Calculated properties

[r2SCAN] N interstitial near the SiO2/Si3N4 interface, on the a-Si3N4 side, 5.9 Å from interface 1, bonds to Si: 3 at charge +1, 3 at charge -1 (remark: one site in one model; the glass itself may hold the carrier; the same calculation in HSE06 missed its lab check): thermodynamic charge-state transition energy (0/-1) measured from the valence band top of amorphous Si3N4 = 0.96 eV